fluorinated α-Al2O3(0001), with 10.2 F per nm², ligand transfer F* + AlCl(CH3)2 → CH3* + AlFCl(CH3), which hands CH3 to a top Al atom (originally bonded to 2 O and 2 F; already with 1 CH3 in place of as many F), 1.37 nm² cell by r2SCAN+rVV10 (remark: the saddle may be that of another motion; the starting surface has a lower form) → C-Al distance at the transition state (a bond that the reaction forms) 2.04 Å, Al-F distance at the transition state (a bond that the reaction forms) 1.75 Å, Al-C distance at the transition state (a bond that the reaction breaks) 3.84 Å, lower bound on the transition state's imaginary frequency 36 cm-1